Calculated properties

* CaMgF4 in P4/mmm: DFT (PBE) E_form -3.77 eV atom⁻¹